Task: estimate the HSE06 hybrid DFT result for O_i defect in an MIM stack, Ru(0001)/a-Al2O3/Ru(0001) (8.3 Å from the electrode's outer plane at interface 1, in the amorphous Al2O3, 10.5×10¹³ per cm²) (remark: one site in one model; includes a wider rearrangement of the stack; a lone defect's would differ; run without spin; only one void was searched; not checked against measurements).
Answer: formation energy at the electrode's Fermi level (against O2 molecules) -2.37 eV

Q: What does r2SCAN meta-GGA give for C on O's site in a stack of monoclinic HfO2(010) between TiN(001) electrodes (2.2 Å from the electrode's outer plane at interface 1, at a site bonded to 3 Hf + 1 Ti, 9.4×10¹³ per cm²) (remark: one site in one model; includes another atom's leaving its site; includes a wider rearrangement of the stack; not checked against measurements)?
A: The formation energy at the electrode's Fermi level (against graphite and O2 molecules) is 4.71 eV.

Q: What does DFT (PBEsol) give for H_i in an m-ZrO2(010) stack between TiN(001) electrodes with 5.5 O/nm² in excess (3.3 Å inside the electrode from interface 1, 9.2×10¹³ per cm²) (remark: one site in one model; only metastable here; not checked against measurements)?
A: The formation energy at the electrode's Fermi level (against H2 molecules) is 1.94 eV.

Q: What does DFT (PBEsol) give for interstitial C in a stack of amorphous Al2O3 between Mo(110) electrodes with 6.2 more O per nm² (in the electrode's outer plane at interface 1, 8.9×10¹³ per cm²) (remark: one site in one model; not checked against measurements)?
A: The formation energy at the electrode's Fermi level (against graphite) is -0.41 eV.